orthorhombic Na₂CdPbS₂Se₂ (space group Fmm2) was studied in PBEsol+D3 (remark: doubtful: it includes the strain energy of another functional's geometry), where its formation energy per atom equals -0.61 eV/atom.
Within DFT-LDA, Ca2PtO4 (space group Cmmm) (remark: doubtful: it includes the strain energy of another functional's geometry) is found to have a formation energy per atom of -2.40 eV/atom.
Within r²SCAN, MgHg2S3 (space group P3m1) is found to have a formation energy per atom of -0.70 eV/atom.
Within GGA-PBEsol, Sr2YFeO6 (space group Fm-3m) (remark: not the ground state) is found to have a formation energy per atom of -2.55 eV/atom.
Within DFT-LDA, orthorhombic Ti₂Rh₂CoNi₃ (space group Fmmm) (remark: doubtful: it includes the strain energy of another functional's geometry) is found to have a formation energy per atom of -0.52 eV/atom.
monoclinic bismuth(III) sulfide (space group C2/m) was studied in DFT-LDA, where its formation energy per atom equals -0.39 eV/atom. As measured, Bi2S3 (orthorhombic, Pnma) has a formation enthalpy of -143.1 kJ/mol (298 K).
cubic ordered Zr₃In₀.₅Al₀.₅ (space group Pm3̄) was studied in HSE, where its formation energy per atom equals -0.24 eV/atom.
P2O2S (space group P-3m1) was studied in DFT-LDA (remark: doubtful: it includes the strain energy of another functional's geometry), where its formation energy per atom equals -0.71 eV/atom.
orthorhombic Li₃AlP₂ (space group Ibam) was studied in r2SCAN+SOC, where its formation energy per atom equals -0.79 eV/atom.
rhombohedral MgAl₂B₆ (space group R3̄m) was studied in GGA-PBEsol, where its formation energy per atom equals -0.12 eV/atom.
Within GGA-PBEsol, tetragonal Ca₂PdH₄ (space group I4/mmm) is found to have a formation energy per atom of -0.60 eV/atom.
Within r²SCAN, monoclinic AlInGa₄P₄Sb₂ (space group C2) is found to have a formation energy per atom of -0.36 eV/atom.
Within HSE, tetragonal AlLaZnIn₂ (space group I4̄m2) (remark: doubtful: it includes the strain energy of another functional's geometry) is found to have a formation energy per atom of -0.38 eV/atom.
Within r²SCAN, tetragonal TaHf₂W₃ (space group P4/mmm) is found to have a formation energy per atom of 0.13 eV/atom.
Within r²SCAN, tetragonal ordered TlCd₀.₅Zn₀.₅F₃ (space group P4/mmm) is found to have a formation energy per atom of -2.29 eV/atom.
Within DFT-LDA, Sc3RuRh2 (space group P-3m1) is found to have a formation energy per atom of -0.90 eV/atom.